The reaction Zn(PMe3)* + 2 F* → ZnF2(PMe3)(g) at the added Zn atom (originally bonded to 5 F) on ZnF$_2$ (110) with one ZnF$_2$ unit added (simulation cell with a 1.65 nm² cross-section parallel to the surface) was studied in r2SCAN+rVV10 (remark: not checked against measurements; a state may be metastable), where its desorption energy of the etching product equals 3.43 eV. The reaction YCl3(THF)2* + 3 H* (on O) → Y vacancy holding 3 H + YCl3(THF)2(g) at a top Y atom (originally bonded to 5 O) on bare bixbyite Y2O3(111) (1.94 nm² cell) was studied in r2SCAN+rVV10 (remark: not checked against measurements; a state may be metastable), where its desorption energy of the etching product equals 5.98 eV. The reaction Zr(NMe2)* + 3 F* → Zr vacancy + ZrF3(NMe2)(g) at a top Zr atom (originally bonded to 6 F; already out on the surface, 6.4 Å from its lattice site) on fluorinated monoclinic ZrO2(-111), with 18.0 F per nm² (in a rebuilt form of the surface, 1.33 nm² cell) was studied in ωB97M-V//r2SCAN+rVV10 (remark: not checked against measurements; includes a rearrangement of the surface; the surface has many rebuilt forms, and lower ones may exist; the surface is metastable, as it has a lower form), where its desorption energy of the etching product equals 2.99 eV. Within RPBE//r2SCAN+rVV10, the reaction Ga(HCOO)* + 2 F* → Ga vacancy + GaF2(HCOO)(g) at a top Ga atom (originally bonded to 5 F) on amorphous-state GaF$_3$ (simulation cell with a 1.39 nm² cross-section parallel to the surface) (remark: not checked against measurements; one site of one small amorphous model) is found to have a desorption energy of the etching product of 1.24 eV. The reaction Sn(CF3COO)* + 3 F* → Sn vacancy + SnF3(CF3COO)(g) at a top Sn atom (originally bonded to 5 O and 1 F) on rutile SnO$_2$(110) fluorinated to a coverage of 9.3 F atoms/nm² (simulation cell with a 1.29 nm² cross-section parallel to the surface) was studied in RPBE//r2SCAN+rVV10 (remark: not checked against measurements; sensitive to the slab's thickness), where its desorption energy of the etching product equals 2.24 eV. Within r2SCAN+rVV10, the reaction Sr(dmae)* + F* → Sr vacancy + SrF(dmae)(g) (dmae = 2-dimethylaminoethoxide) at a top Sr atom (originally bonded to 7 F) on SrF$_2$(111) surface (simulation cell with a 1.29 nm² cross-section parallel to the surface) (remark: not checked against measurements) is found to have a desorption energy of the etching product of 6.69 eV. The reaction Al(CH3COO)* + 2 F* → Al vacancy + AlF2(CH3COO)(g) at a top Al atom (originally bonded to 6 F) on 6-coordinate surface site on α-AlF$_3$(01$\bar{1}$2) (simulation cell with a 1.92 nm² cross-section parallel to the surface) was studied in r2SCAN+rVV10 (remark: not checked against measurements), where its desorption energy of the etching product equals 6.52 eV. Within RPBE//r2SCAN+rVV10, the reaction Sc(N2H4)2* + 3 F* → Sc vacancy + ScF3(N2H4)2(g) at a top Sc atom (originally bonded to 5 F) on ScF$_3$(100), fivefold site (simulation cell with a 1.62 nm² cross-section parallel to the surface) (remark: not checked against measurements; a state may be metastable; includes a rearrangement of the surface; the vacancy's form may be peculiar to r2SCAN+rVV10) is found to have a desorption energy of the etching product of 3.80 eV. The reaction SnH4* → Sn vacancy + SnH4(g) at a top Sn atom (originally bonded to 6 F) on SnF$_4$(001) surface (simulation cell with a 1.65 nm² cross-section parallel to the surface) was studied in RPBE//r2SCAN+rVV10 (remark: not checked against measurements; a state may be metastable), where its desorption energy of the etching product equals 1.06 eV. The reaction Zn(OH)* + Cl* → Zn vacancy + ZnCl(OH)(g) at a top Zn atom (originally bonded to 4 Cl) on δ-ZnCl$_2$(100) surface (simulation cell with a 1.82 nm² cross-section parallel to the surface) was studied in rev-vdW-DF2//r2SCAN+rVV10 (remark: not checked against measurements), where its desorption energy of the etching product equals 2.71 eV. Within rev-vdW-DF2//r2SCAN+rVV10, the reaction Cu(py)* + Cl* → Cu vacancy + CuCl(py)(g) (py = pyridine) at a top Cu atom (originally bonded to 3 Cl) on CuCl(110) (1.60 nm² cell) (remark: not checked against measurements; the whole slab distorted, so it may not be the real surface) is found to have a desorption energy of the etching product of 1.48 eV. Within rev-vdW-DF2//r2SCAN+rVV10, the reaction Ti(NMe2)2* + 2 F* → Ti vacancy + TiF2(NMe2)2(g) at a top Ti atom (originally bonded to 4 O and 2 F) on fluorinated anatase TiO2(101), with 10.3 F per nm² (1.16 nm² cell) (remark: not checked against measurements; a state may be metastable) is found to have a desorption energy of the etching product of 3.09 eV.